First-principles data

Task: estimate the rev-vdW-DF2 result for Mo/N-terminated β-Mo2N(001) with adsorbed MoO(H2O)(NH2).
Answer: shortest adsorbate-surface Mo-Mo bond length 2.59 angstrom, d(N_ads–Mo_surf), shortest 2.16 angstrom, d(O_ads–Mo_surf), shortest 2.01 angstrom, r(Mo–N) within the adsorbate 2.12 angstrom, r(N–H) within the adsorbate 1.03 angstrom and length of the longest Mo-O bond within the adsorbed species 2.31 angstrom